When a large monolayer island on the (111) surface of Rh (Fm-3m) (unreconstructed, Wulff shape at 0 K from the A step (close-packed, with a square microfacet), the B step (close-packed, with a triangular microfacet) and the open step along [11-2]) is calculated with r2SCAN+rVV10 on rescaled PBEsol geometries (remark: this method missed its lab check; run without spin, though a magnetic state lies lower), the island aspect ratio (maximum width/minimum width) is 1.14, the fraction of the island perimeter made up of A steps is 40 %, the island perimeter fraction L_B/L_total of B steps is 55 % and the relative contribution of open step edges parallel to [11-2] to the island's boundary length is 5 %.
When a large two-dimensional adatom island on the (211) face of molybdenum (Mo) (Im-3m, cubic) (unreconstructed, Wulff shape at 0 K from the step along [-111], the step along [01-1] (that of faces tilted towards (111)) and the step along [0-11] (that of faces tilted towards (100))) is calculated with LDA on rescaled PBEsol geometries (remark: the same calculation in r2SCAN+rVV10 missed its lab check; not converged with the slab's thickness or the k-mesh), the island aspect ratio (maximum width/minimum width) is 1.66, the proportion of the island's total edge length in steps running along [-111] is 57 %, the ratio of total step length to island perimeter, L_step/L_tot, for the [01-1] step of surfaces misoriented toward (111) is 21 % and the ratio of total step length to island perimeter, L_step/L_tot, for the [0-11] step of surfaces misoriented toward (100) is 21 %.